Relaxed structures from a DFT study of SiH3(NiPr2) adsorbed on hydroxylated bixbyite In2O3(111), with 3.4 bridging OH per nm²

They can include metastable forms and reference structures, such as a clean host or a free molecule. Learned potentials proposed many of the starting structures, and made any amorphous part.

A slab (C6H29In48NO78Si), relaxed in r2SCAN+rVV10 with the first 49 atoms held:
163
Lattice="14.3236 0 0 -7.1618 12.4046 0 0 0 32" pbc="T T F"
H 4.276 0.312 5.001
H 11.913 3.546 5
H 5.291 8.563 5
H 0.086 6.326 5.257
H -1.729 9.163 5.256
H 1.632 9.319 5.257
O 4.125 0.157 5.938
O 12.12 3.493 5.937
O 5.232 8.755 5.94
O -0.043 6.332 6.211
O 1.694 9.202 6.211
O -1.659 9.272 6.21
O 3.449 5.996 6.622
O -3.696 6.417 6.621
O 0.241 12.394 6.621
O 8.838 3.029 6.812
O 5.363 3.233 6.812
O 7.277 6.14 6.812
O 10.528 0.131 6.859
O 2.008 3.218 6.858
O 8.942 9.053 6.859
In -1.904 5.331 7.169
In 3.492 8.091 7.17
In -1.595 11.385 7.169
In 3.666 1.933 7.328
In 7.031 1.986 7.265
In 10.812 2.209 7.328
In 9.084 5.096 7.264
In 5.364 5.319 7.264
In 7 8.26 7.328
In -0.003 8.269 7.389
In 1.7 5.216 7.525
In -3.497 8.32 7.525
In 1.79 11.269 7.525
In 0.347 2.245 7.673
In -5.394 10.978 7.673
In 5.04 11.583 7.672
O 1.87 0.644 7.817
O 12.826 1.298 7.816
O 6.782 10.46 7.818
O -0.257 4.351 8.133
O 3.517 10.007 8.134
O -3.268 10.448 8.133
O 5.279 0.783 8.196
O 11.002 4.181 8.196
O 5.197 7.437 8.195
O -1.653 7.294 8.305
O 1.667 7.327 8.305
O -0.021 10.185 8.306
O 7.292 2.258 9.335
O 5.419 4.928 9.344
O 8.719 5.208 9.32
O 10.548 1.845 9.509
O 3.499 2.345 9.546
O 7.445 8.225 9.511
O 1.945 4.871 9.708
O -3.907 8.281 9.681
O 1.954 11.646 9.68
O 0.287 2.026 9.844
O -5.561 11.146 9.846
O 5.254 11.643 9.841
In 2.051 0.882 10.156
In 5.413 1.304 10.225
In 12.527 1.346 10.155
In 10.499 4.062 10.2
In 5.542 7.051 10.208
In 6.875 10.179 10.159
In -0.008 4.147 10.306
In -3.584 10.332 10.293
In 3.566 10.335 10.311
In 8.76 1.206 10.446
In 7.156 4.141 10.375
In 8.898 6.994 10.443
In 0.262 10.497 10.447
In 3.812 4.193 10.542
In 1.778 6.925 10.459
In -2.061 7.402 10.453
O -0.3 6.261 10.77
O 1.876 9.027 10.782
O -1.61 9.543 10.769
O -1.94 3.393 10.935
O 5.173 9.014 10.941
O -3.279 12.387 10.952
O 6.873 0.056 11.119
O 10.838 5.945 11.13
O 3.743 6.371 11.166
O 7.023 6.054 11.337
O 8.897 3.332 11.365
O 5.63 3.053 11.468
O 12.634 0.949 12.285
O 1.651 1.016 12.306
O 7.157 10.499 12.278
O 9.169 0.826 12.422
O 9.02 7.515 12.447
O 0.248 3.976 12.476
O -3.897 10.161 12.466
O 3.605 10.662 12.477
O 3.374 3.92 12.576
O 1.477 6.987 12.803
O -1.868 7.647 12.807
O 0.346 10.229 12.818
In -1.773 9.716 12.946
In -0.364 6.053 12.955
In 2.09 9.112 12.965
In -1.713 3.069 13.092
In 5.34 9.413 13.105
In -3.789 12.246 13.065
In 14.294 0.007 13.184
In 7.342 0.033 13.303
In 3.466 6.065 13.346
In -3.673 6.368 13.324
In 9.013 2.968 13.437
In 7.322 6.37 13.41
In 10.839 0.172 13.455
In 1.799 2.96 13.519
In 8.725 9.307 13.472
In 5.396 3.343 13.574
O -1.842 11.681 13.721
O -2.017 5.069 13.771
O 5.483 5.464 13.776
O 3.749 8.167 13.789
O 7.161 2.107 13.879
O 8.963 5.074 13.867
O 10.907 2.265 14.05
O 6.905 8.355 14.052
O -0.062 1.969 14.37
O -5.591 11.352 14.36
O 5.452 11.478 14.389
O 3.118 1.455 14.516
O 2.085 4.82 14.702
O -4.125 8.132 14.694
O 1.935 11.886 14.68
H 4.838 3.168 15.217
H -0.22 1.994 15.32
H 5.534 11.356 15.341
H -5.341 11.557 15.273
H 2.482 4.644 15.563
H -4.234 7.994 15.638
H 1.867 12.106 15.613
Si 3.615 1.217 16.069
H 5.07 1.111 16.243
H -4.104 12.253 16.394
H 0.62 3.736 16.624
H 1.137 1.286 16.685
H 4.219 4.682 16.774
N 2.867 2.271 17.21
C 1.465 1.93 17.514
C 0.538 3.146 17.54
H 2.618 5.031 17.481
H -0.502 2.831 17.663
H 5.617 2.756 17.733
C 3.61 4.62 17.68
C 3.532 3.173 18.17
H 0.774 3.801 18.381
H 4.078 5.253 18.437
C 4.923 2.69 18.572
H 1.943 0.204 18.733
C 1.319 1.097 18.788
H 0.281 0.788 18.93
H 4.897 1.656 18.919
H 2.918 3.167 19.076
H 5.311 3.317 19.377
H 1.611 1.665 19.673

A slab (C6H29In48NO78Si), relaxed in r2SCAN+rVV10 with the first 49 atoms held:
163
Lattice="14.3236 0 0 -7.1618 12.4046 0 0 0 32" pbc="T T F"
H 4.276 0.312 5.001
H 11.913 3.546 5
H 5.291 8.563 5
H 0.086 6.326 5.257
H -1.729 9.163 5.256
H 1.632 9.319 5.257
O 4.125 0.157 5.938
O 12.12 3.493 5.937
O 5.232 8.755 5.94
O -0.043 6.332 6.211
O 1.694 9.202 6.211
O -1.659 9.272 6.21
O 3.449 5.996 6.622
O -3.696 6.417 6.621
O 0.241 12.394 6.621
O 8.838 3.029 6.812
O 5.363 3.233 6.812
O 7.277 6.14 6.812
O 10.528 0.131 6.859
O 2.008 3.218 6.858
O 8.942 9.053 6.859
In -1.904 5.331 7.169
In 3.492 8.091 7.17
In -1.595 11.385 7.169
In 3.666 1.933 7.328
In 7.031 1.986 7.265
In 10.812 2.209 7.328
In 9.084 5.096 7.264
In 5.364 5.319 7.264
In 7 8.26 7.328
In -0.003 8.269 7.389
In 1.7 5.216 7.525
In -3.497 8.32 7.525
In 1.79 11.269 7.525
In 0.347 2.245 7.673
In -5.394 10.978 7.673
In 5.04 11.583 7.672
O 1.87 0.644 7.817
O 12.826 1.298 7.816
O 6.782 10.46 7.818
O -0.257 4.351 8.133
O 3.517 10.007 8.134
O -3.268 10.448 8.133
O 5.279 0.783 8.196
O 11.002 4.181 8.196
O 5.197 7.437 8.195
O -1.653 7.294 8.305
O 1.667 7.327 8.305
O -0.021 10.185 8.306
O 7.333 2.223 9.338
O 5.46 4.939 9.323
O 8.723 5.177 9.338
O 3.477 2.356 9.516
O 7.455 8.202 9.522
O 10.545 1.828 9.557
O 1.941 4.896 9.689
O -3.915 8.262 9.681
O 1.952 11.647 9.713
O 0.299 2.034 9.841
O -5.563 11.144 9.836
O 5.263 11.65 9.845
In 2.059 0.876 10.149
In 12.553 1.352 10.148
In 5.401 1.301 10.191
In 10.498 4.024 10.209
In 5.575 7.064 10.203
In 6.89 10.178 10.158
In 0.007 4.157 10.311
In -3.591 10.327 10.297
In 3.576 10.328 10.316
In 7.163 4.108 10.367
In 8.764 1.171 10.547
In 3.817 4.232 10.454
In 1.792 6.949 10.467
In 8.905 6.967 10.461
In -2.065 7.383 10.45
In 0.262 10.474 10.468
O -1.623 9.528 10.748
O -0.285 6.265 10.779
O 1.904 9.037 10.806
O -1.921 3.392 10.939
O 5.204 9.034 10.936
O -3.269 12.387 10.932
O 6.861 0.075 11.122
O 10.838 5.905 11.129
O 3.771 6.426 11.116
O 5.586 3.047 11.373
O 8.892 3.252 11.4
O 7.001 6.008 11.375
O 1.649 1.002 12.288
O 12.703 0.961 12.289
O 7.212 10.473 12.286
O -3.915 10.181 12.444
O 0.278 3.976 12.491
O 3.32 4.097 12.458
O 9.026 7.455 12.467
O 3.638 10.686 12.476
O 9.081 0.733 12.652
O 0.3 10.228 12.743
O 1.498 7.015 12.818
O -1.882 7.615 12.774
In -1.817 9.674 12.931
In -0.335 6.069 12.966
In 2.094 9.15 13.021
In -1.664 3.089 13.097
In 5.386 9.406 13.099
In -3.728 12.35 13.087
In -7.122 12.394 13.195
In 7.13 0.047 13.273
In 3.503 6.081 13.316
In 10.658 6.332 13.325
In 10.973 0.191 13.394
In 5.201 3.2 13.444
In 8.755 9.279 13.447
In 8.952 2.938 13.482
In 1.894 2.956 13.467
In 7.287 6.277 13.45
O 3.816 8.143 13.739
O -1.985 5.074 13.791
O -1.901 11.588 13.767
O 7.01 2.155 13.873
O 8.961 5.031 13.898
O 5.464 5.254 13.898
O 3.662 1.851 14.029
O 10.917 2.285 13.993
O 6.932 8.291 14.037
O 5.582 11.415 14.337
O 0.042 1.949 14.393
O -5.462 11.413 14.384
O 2.192 4.796 14.719
O -4.078 8.139 14.677
H 2.121 10.29 14.765
H 0.514 11.816 15.061
H -0.179 8.305 15.172
H -0.082 1.964 15.348
H 5.489 11.36 15.293
H -5.382 11.547 15.334
O 3.106 12.156 15.5
H 2.473 4.698 15.634
H -4.168 8.027 15.627
H 2.242 8.516 15.639
H 0.53 6.737 15.654
Si 1.66 11.244 15.948
H 10.293 0.588 15.985
C 0.281 7.748 15.997
C 1.546 8.462 16.481
H -0.469 7.656 16.787
N 1.294 9.843 16.906
H -1.392 10.215 17.013
H 1.383 12.251 17.036
H 2.544 6.666 17.131
C 2.273 7.639 17.545
H -0.714 11.727 17.617
H 3.189 8.144 17.855
C -0.87 10.674 17.855
C 0.454 9.958 18.123
H 1.658 7.462 18.431
H 0.196 8.934 18.407
H -1.517 10.619 18.735
H 1.459 11.606 19.118
C 1.204 10.563 19.307
H 2.127 10.013 19.496
H 0.588 10.522 20.208

A slab (C6H29In48NO78Si), relaxed in r2SCAN+rVV10 with the first 49 atoms held:
163
Lattice="14.3236 0 0 -7.1618 12.4046 0 0 0 32" pbc="T T F"
H 4.276 0.312 5.001
H 11.913 3.546 5
H 5.291 8.563 5
H 0.086 6.326 5.257
H -1.729 9.163 5.256
H 1.632 9.319 5.257
O 4.125 0.157 5.938
O 12.12 3.493 5.937
O 5.232 8.755 5.94
O -0.043 6.332 6.211
O 1.694 9.202 6.211
O -1.659 9.272 6.21
O 3.449 5.996 6.622
O -3.696 6.417 6.621
O 0.241 12.394 6.621
O 8.838 3.029 6.812
O 5.363 3.233 6.812
O 7.277 6.14 6.812
O 10.528 0.131 6.859
O 2.008 3.218 6.858
O 8.942 9.053 6.859
In -1.904 5.331 7.169
In 3.492 8.091 7.17
In -1.595 11.385 7.169
In 3.666 1.933 7.328
In 7.031 1.986 7.265
In 10.812 2.209 7.328
In 9.084 5.096 7.264
In 5.364 5.319 7.264
In 7 8.26 7.328
In -0.003 8.269 7.389
In 1.7 5.216 7.525
In -3.497 8.32 7.525
In 1.79 11.269 7.525
In 0.347 2.245 7.673
In -5.394 10.978 7.673
In 5.04 11.583 7.672
O 1.87 0.644 7.817
O 12.826 1.298 7.816
O 6.782 10.46 7.818
O -0.257 4.351 8.133
O 3.517 10.007 8.134
O -3.268 10.448 8.133
O 5.279 0.783 8.196
O 11.002 4.181 8.196
O 5.197 7.437 8.195
O -1.653 7.294 8.305
O 1.667 7.327 8.305
O -0.021 10.185 8.306
O 7.297 2.258 9.334
O 5.45 4.948 9.345
O 8.708 5.21 9.335
O 10.548 1.845 9.519
O 3.483 2.349 9.533
O 7.446 8.211 9.525
O 1.948 4.88 9.698
O -3.906 8.278 9.685
O 1.96 11.645 9.685
O 0.285 2.025 9.84
O -5.555 11.134 9.839
O 5.258 11.65 9.844
In 2.051 0.871 10.157
In 5.416 1.286 10.209
In 12.53 1.349 10.165
In 10.497 4.051 10.206
In 5.566 7.066 10.213
In 6.887 10.186 10.157
In -0.002 4.138 10.309
In -3.575 10.331 10.302
In 3.574 10.34 10.308
In 7.153 4.14 10.403
In 1.782 6.93 10.444
In -2.056 7.392 10.449
In 0.268 10.486 10.45
In 8.754 1.2 10.455
In 3.823 4.211 10.49
In 8.904 6.988 10.461
O -0.291 6.251 10.771
O 1.896 9.026 10.772
O -1.602 9.525 10.773
O -1.937 3.391 10.949
O 5.189 9.036 10.936
O -3.268 12.381 10.935
O 6.876 0.042 11.121
O 10.847 5.934 11.125
O 3.757 6.413 11.148
O 5.591 3.032 11.419
O 8.886 3.313 11.368
O 6.988 6.044 11.423
O 12.628 0.95 12.306
O 1.623 0.985 12.279
O 7.181 10.513 12.28
O 9.146 0.83 12.449
O 0.279 3.95 12.478
O 3.375 4.071 12.521
O 9.053 7.523 12.453
O -3.874 10.196 12.477
O 3.613 10.656 12.492
O 1.468 7.001 12.798
O -1.854 7.621 12.806
O 0.374 10.199 12.799
In -0.347 6.025 12.954
In 2.119 9.099 12.954
In -1.761 9.685 12.953
In -1.703 3.053 13.111
In 5.364 9.428 13.091
In -3.697 12.309 13.087
In 14.308 0.013 13.19
In 3.406 6.063 13.317
In -3.639 6.353 13.32
In 0.184 12.385 13.315
In 8.961 2.948 13.443
In 10.836 0.176 13.471
In 1.877 2.923 13.461
In 5.195 3.038 13.507
In 7.402 6.383 13.483
In 8.759 9.338 13.457
O -1.988 5.049 13.782
O 9.019 5.047 13.811
O 3.795 8.115 13.753
O -1.784 11.609 13.76
O 7.066 2.072 13.862
O 5.597 5.211 13.939
O 3.592 1.758 14.041
O 6.929 8.383 14.021
O 10.884 2.267 14.053
O 0.011 1.95 14.392
O -5.508 11.419 14.388
O 5.465 11.472 14.394
O 2.123 4.815 14.692
O -4.124 8.123 14.69
O 1.945 11.869 14.696
H -0.125 1.958 15.345
H 5.535 11.338 15.345
H -5.413 11.544 15.338
H 4.916 3.67 15.456
H 2.446 4.753 15.597
H 6.769 6.24 15.627
H -4.181 8.012 15.643
H 1.873 12.118 15.622
Si 5.769 5.038 15.682
H 8.472 2.006 16.224
H 6.025 2.287 16.254
H 4.621 5.754 16.342
H 8.892 6.055 16.308
H 9.574 4.456 16.556
N 6.858 4.117 16.712
C 7.895 1.889 17.144
C 6.609 2.713 17.07
C 9.062 5.28 17.055
H 7.638 0.832 17.261
C 7.744 4.818 17.674
H 9.719 5.682 17.833
H 6.829 6.796 17.762
H 8.533 2.164 17.987
H 4.831 3.091 18.242
C 5.781 2.564 18.348
H 8.003 4.077 18.435
C 7.056 5.96 18.425
H 5.57 1.511 18.552
H 6.123 5.622 18.878
H 6.303 2.972 19.218
H 7.709 6.329 19.221

A slab (C6H29In48NO78Si), relaxed in r2SCAN+rVV10 with the first 49 atoms held:
163
Lattice="14.3236 0 0 -7.1618 12.4046 0 0 0 32" pbc="T T F"
H 4.276 0.312 5.001
H 11.913 3.546 5
H 5.291 8.563 5
H 0.086 6.326 5.257
H -1.729 9.163 5.256
H 1.632 9.319 5.257
O 4.125 0.157 5.938
O 12.12 3.493 5.937
O 5.232 8.755 5.94
O -0.043 6.332 6.211
O 1.694 9.202 6.211
O -1.659 9.272 6.21
O 3.449 5.996 6.622
O -3.696 6.417 6.621
O 0.241 12.394 6.621
O 8.838 3.029 6.812
O 5.363 3.233 6.812
O 7.277 6.14 6.812
O 10.528 0.131 6.859
O 2.008 3.218 6.858
O 8.942 9.053 6.859
In -1.904 5.331 7.169
In 3.492 8.091 7.17
In -1.595 11.385 7.169
In 3.666 1.933 7.328
In 7.031 1.986 7.265
In 10.812 2.209 7.328
In 9.084 5.096 7.264
In 5.364 5.319 7.264
In 7 8.26 7.328
In -0.003 8.269 7.389
In 1.7 5.216 7.525
In -3.497 8.32 7.525
In 1.79 11.269 7.525
In 0.347 2.245 7.673
In -5.394 10.978 7.673
In 5.04 11.583 7.672
O 1.87 0.644 7.817
O 12.826 1.298 7.816
O 6.782 10.46 7.818
O -0.257 4.351 8.133
O 3.517 10.007 8.134
O -3.268 10.448 8.133
O 5.279 0.783 8.196
O 11.002 4.181 8.196
O 5.197 7.437 8.195
O -1.653 7.294 8.305
O 1.667 7.327 8.305
O -0.021 10.185 8.306
O 7.311 2.252 9.325
O 5.445 4.944 9.327
O 8.714 5.211 9.324
O 10.552 1.843 9.523
O 3.478 2.341 9.526
O 7.446 8.217 9.522
O 1.939 4.881 9.69
O -3.904 8.284 9.692
O 1.962 11.645 9.688
O 0.291 2.019 9.848
O 5.262 11.646 9.849
O -5.556 11.134 9.852
In 2.055 0.869 10.168
In 5.412 1.283 10.205
In 12.536 1.344 10.168
In 10.501 4.048 10.203
In 5.559 7.072 10.203
In 6.887 10.184 10.166
In -0.002 4.137 10.312
In -3.573 10.33 10.325
In 3.573 10.337 10.315
In 7.156 4.135 10.364
In 8.758 1.201 10.452
In 3.815 4.216 10.461
In 1.782 6.925 10.454
In 8.901 6.987 10.451
In -2.06 7.399 10.462
In 0.267 10.491 10.458
O -0.299 6.248 10.77
O 1.892 9.026 10.773
O -1.601 9.534 10.794
O -1.935 3.383 10.947
O 5.193 9.039 10.948
O -3.268 12.381 10.947
O 6.883 0.058 11.117
O 10.837 5.928 11.124
O 3.762 6.423 11.127
O 5.596 3.039 11.378
O 8.886 3.336 11.374
O 6.988 6.032 11.371
O 12.649 0.938 12.314
O 1.652 0.978 12.315
O 7.184 10.48 12.312
O 9.018 7.49 12.448
O 9.141 0.856 12.452
O 0.264 3.945 12.489
O 3.323 4.072 12.464
O -3.863 10.195 12.523
O 3.606 10.661 12.498
O 1.487 6.975 12.785
O -1.884 7.617 12.801
O 0.383 10.225 12.803
In -0.356 6.031 12.949
In 2.107 9.081 12.953
In -1.74 9.699 12.992
In -1.693 3.05 13.109
In 5.363 9.411 13.109
In -3.669 12.355 13.111
In -7.161 12.402 13.213
In 7.34 0.03 13.31
In 3.496 6.051 13.318
In 10.646 6.336 13.311
In 8.969 2.962 13.445
In 7.274 6.286 13.438
In 10.835 0.178 13.462
In 1.889 2.937 13.467
In 5.234 3.165 13.452
In 8.751 9.294 13.456
O -1.766 11.675 13.741
O -2.01 5.048 13.773
O 3.79 8.134 13.768
O 7.062 2.139 13.896
O 8.953 5.057 13.896
O 5.465 5.236 13.893
O 10.892 2.27 14.044
O 6.915 8.297 14.047
O 3.669 1.849 14.054
O 0.028 1.94 14.405
O -5.504 11.4 14.408
O 5.466 11.459 14.404
O 2.158 4.799 14.697
O 1.934 11.939 14.718
O -4.221 8.025 14.791
H -1.911 9.387 15.122
H 0.491 7.917 15.2
H -0.112 1.95 15.358
H 5.53 11.336 15.357
H -5.432 11.507 15.363
H 9.597 7.661 15.526
H 2.343 4.762 15.64
H 1.097 9.555 15.555
H 1.862 12.26 15.622
H 2.136 8.128 15.797
C 1.114 8.51 15.882
H -1.951 7.149 16.038
Si -2.039 8.58 16.395
H -0.399 11.494 16.485
H 0 6.301 17.14
H -3.273 9.009 17.085
C 0.59 8.382 17.313
N -0.753 8.96 17.475
H 1.015 11.145 17.501
C -0.057 11.364 17.515
H 1.652 6.54 17.721
C 0.631 6.927 17.774
H 1.265 8.951 17.958
H -0.197 12.309 18.044
C -0.831 10.238 18.201
H -1.891 10.52 18.19
H 0.276 6.841 18.802
C -0.425 10.084 19.665
H 0.632 9.826 19.765
H -1.014 9.301 20.144
H -0.584 11.021 20.202

A slab (C6H29In48NO78Si), relaxed in r2SCAN+rVV10 with the first 49 atoms held:
163
Lattice="14.3236 0 0 -7.1618 12.4046 0 0 0 32" pbc="T T F"
H 4.276 0.312 5.001
H 11.913 3.546 5
H 5.291 8.563 5
H 0.086 6.326 5.257
H -1.729 9.163 5.256
H 1.632 9.319 5.257
O 4.125 0.157 5.938
O 12.12 3.493 5.937
O 5.232 8.755 5.94
O -0.043 6.332 6.211
O 1.694 9.202 6.211
O -1.659 9.272 6.21
O 3.449 5.996 6.622
O -3.696 6.417 6.621
O 0.241 12.394 6.621
O 8.838 3.029 6.812
O 5.363 3.233 6.812
O 7.277 6.14 6.812
O 10.528 0.131 6.859
O 2.008 3.218 6.858
O 8.942 9.053 6.859
In -1.904 5.331 7.169
In 3.492 8.091 7.17
In -1.595 11.385 7.169
In 3.666 1.933 7.328
In 7.031 1.986 7.265
In 10.812 2.209 7.328
In 9.084 5.096 7.264
In 5.364 5.319 7.264
In 7 8.26 7.328
In -0.003 8.269 7.389
In 1.7 5.216 7.525
In -3.497 8.32 7.525
In 1.79 11.269 7.525
In 0.347 2.245 7.673
In -5.394 10.978 7.673
In 5.04 11.583 7.672
O 1.87 0.644 7.817
O 12.826 1.298 7.816
O 6.782 10.46 7.818
O -0.257 4.351 8.133
O 3.517 10.007 8.134
O -3.268 10.448 8.133
O 5.279 0.783 8.196
O 11.002 4.181 8.196
O 5.197 7.437 8.195
O -1.653 7.294 8.305
O 1.667 7.327 8.305
O -0.021 10.185 8.306
O 7.298 2.242 9.36
O 5.405 4.953 9.362
O 8.72 5.189 9.358
O 7.459 8.19 9.532
O 10.536 1.836 9.562
O 3.463 2.358 9.558
O 1.944 4.913 9.714
O -3.886 8.26 9.701
O 1.945 11.625 9.728
O -5.554 11.121 9.846
O 5.276 11.64 9.839
O 0.297 2.041 9.855
In 2.044 0.848 10.131
In 6.891 10.173 10.145
In 5.374 1.311 10.191
In 12.544 1.346 10.15
In 10.494 4.034 10.213
In 5.595 7.056 10.19
In 0.005 4.16 10.323
In -3.576 10.317 10.306
In 3.588 10.312 10.281
In 7.144 4.12 10.382
In 1.829 7.004 10.361
In 8.757 1.181 10.524
In 3.783 4.217 10.536
In 8.924 6.978 10.467
In -2.026 7.376 10.462
In 0.25 10.474 10.458
O -1.599 9.495 10.819
O 5.199 9.001 10.941
O -1.926 3.403 10.95
O -0.153 6.348 10.957
O 1.881 9.029 10.973
O -3.274 12.371 10.954
O 6.83 0.063 11.097
O 10.887 5.921 11.161
O 3.727 6.474 11.167
O 5.526 3.069 11.42
O 8.878 3.279 11.421
O 6.966 6.001 11.415
O 1.617 0.938 12.278
O 12.64 0.949 12.303
O 7.208 10.45 12.296
O 3.773 10.777 12.375
O 0.242 3.944 12.51
O 9.019 7.446 12.484
O -3.894 10.155 12.488
O 9.031 0.753 12.616
O 3.252 4.207 12.631
O -1.838 7.594 12.937
O 0.289 10.315 12.852
In -1.81 9.668 12.99
In -1.728 3.022 13.115
In -0.41 5.97 13.061
In 5.401 9.419 13.079
In 2.191 9.606 13.149
In -3.735 12.314 13.098
In 7.093 0.095 13.231
In 7.135 12.365 13.196
In 3.682 6.204 13.277
In 1.825 2.825 13.374
In 10.64 6.316 13.365
In 10.885 0.194 13.469
In 8.933 2.94 13.503
In 5.188 3.194 13.493
In 7.311 6.276 13.472
In 8.747 9.272 13.473
O -2.07 4.986 13.844
O 3.661 8.254 13.77
O -1.886 11.605 13.831
O 6.988 2.141 13.934
O 3.636 1.838 14.009
O 8.95 5.026 13.95
O 5.466 5.271 13.98
O 10.858 2.233 14.072
O 6.887 8.28 14.059
O 1.433 6.271 14.153
O -0.032 1.883 14.368
O -5.501 11.398 14.402
O 5.511 11.412 14.412
O 2.377 11.271 14.687
O -4.154 8.109 14.769
H -0.059 1.962 15.327
O 1.927 3.958 15.326
H -0.583 7.699 15.309
H 5.647 11.305 15.359
H -5.409 11.531 15.352
H 0.244 10.06 15.497
H -4.478 7.868 15.644
H 2.637 11.072 15.591
H 2.763 3.659 15.702
Si 1.527 5.652 15.684
H 1.669 8.162 15.781
H -1.448 9.896 15.961
C -0.428 9.615 16.235
H 0.24 5.306 16.317
C -0.296 8.098 16.291
H 2.833 5.878 16.354
N 1.124 7.66 16.482
H -2.266 7.787 17.022
H 3.173 9.381 16.971
H 3.763 7.733 17.159
H -0.223 10.076 17.205
C -1.252 7.516 17.319
H -1.197 6.43 17.369
C 3.141 8.502 17.619
C 1.712 8.014 17.812
H 1.126 8.841 18.226
H -1.074 7.933 18.313
H 2.349 6.063 18.527
H 3.579 8.771 18.581
C 1.651 6.854 18.801
H 0.652 6.426 18.866
H 1.929 7.213 19.793
